Calculated properties

formula  space group  system  functional  result
Zr₂Mn₃P  P6₃/mmc  -  r2SCAN meta-GGA  largest local moment 3.02 μB; μ0M 0.00 T; absolute value of the spin polarization at EF 0.0 %; energy change from FM to the most stable non-FM ordering -63 meV per magnetic atom
Ag₃Mg₈Al₃S₁₄  P2₁  compare: mixture  LDA against the same mixture  ΔE_LDA vs. competing-phase mixture 55 meV per atom
U₄As₃N₄  Amm2  -  r2SCAN meta-GGA  largest local moment 1.45 μB; μ0M 0.36 T; absolute value of the spin polarization at EF 85 %; energy change from FM to the most stable non-FM ordering 27 meV per magnetic atom
Ba₃CrTe₅  P6₃/mcm  -  r2SCAN meta-GGA  crystal density 5.92 g/cm³; decomposition energy ΔEd (compound minus competing phases) 58 meV per atom; cohesive energy Ec 3.81 eV atom⁻¹; Fermi-level density of states 0.21 per eV per atom
CoMnO3  C2/m  -  PBE+U  E_form -1.52 eV atom⁻¹
CsNa₂Sb  Fm3̄m  -  r²SCAN+rVV10  magnetic moment 0.00 μ_B/atom
Eu₃Pt₃Si₂P  P6̄2m  -  r²SCAN+rVV10  compression modulus 97 GPa
Li₄CoRuO₆  C2  -  r2SCAN meta-GGA  crystal density 4.65 g/cm³; decomposition energy ΔEd (compound minus competing phases) 3 meV per atom; cohesive energy Ec 4.65 eV atom⁻¹
W₂Mo₃Te₆Cl₆  Cm  -  r²SCAN+rVV10  average volume per atom 25.1 A^3/atom
BaEu2TiO5  Immm  -  r2SCAN meta-GGA  compression modulus 128 GPa
orthorhombic Sr₂Si  -  -  LAK  crystal density 3.35 g/cm³; decomposition energy ΔEd (compound minus competing phases) 12 meV per atom
CaPtO2(OH)2  Fdd2  no spin  r²SCAN+rVV10  compression modulus 146 GPa
Sr2FeSiO6  Fm-3m  -  PBE+U  crystal density 5.18 g/cm³; Fermi-level density of states 0.31 per eV per atom
Ti₂OsIr  P4/mmm  -  r2SCAN meta-GGA  average volume per atom 14.7 A^3/atom
Pr₃RuI₃  P2₁/m  -  r2SCAN meta-GGA  average volume per atom 36.5 A^3/atom
TlPbCl₃  Cmcm  -  r²SCAN+rVV10  average volume per atom 29.9 A^3/atom